beta-FeNaO2 by PBEsol+U -> high-frequency dielectric constant 4.30, lowest optic-mode frequency ω_opt,min 97 cm⁻¹, highest zone-centre vibrational frequency including the LO shift 719 cm⁻¹, dielectric factor 1/ε∞ − 1/ε0 in the Fröhlich coupling 0.104
alpha-PbO2-type SnO2 (Pbcn) by DFT (r2SCAN) -> high-frequency dielectric constant 4.21, lowest zone-center optical phonon frequency 144 cm⁻¹, highest zone-centre vibrational frequency including the LO shift 743 cm⁻¹; vs measured: SnO2 (rutile, P42/mnm): electronic permittivity = 3.9
CaCl2 (Fm-3m) by PBE0 -> high-frequency dielectric constant 2.86, lowest zone-center optical phonon frequency 150 cm⁻¹, highest zone-centre vibrational frequency including the LO shift 277 cm⁻¹
orthorhombic perovskite BiInO3 (Pna21) by r2SCANh -> high-frequency dielectric constant 5.11, lowest zone-center optical phonon frequency 57 cm⁻¹, highest zone-centre vibrational frequency including the LO shift 612 cm⁻¹
B1 PbS by hybrid DFT (HSE06) -> high-frequency dielectric constant 13.06, lowest zone-center optical phonon frequency 38 cm⁻¹, highest zone-centre vibrational frequency including the LO shift 227 cm⁻¹; vs measured: electronic permittivity = 17.2 (298 K)
InSi2P (P21/m) by DFT (r2SCAN) -> high-frequency dielectric constant 11.22
Ti2TaNbO8 (P1) by HSE06, on the structure from r2SCAN+U -> high-frequency dielectric constant 5.15
Ca7(CN2)3F8 (P21/m) by r2SCANh -> high-frequency dielectric constant 2.62, lowest zone-center optical phonon frequency 18 cm⁻¹, highest zone-centre vibrational frequency including the LO shift 2198 cm⁻¹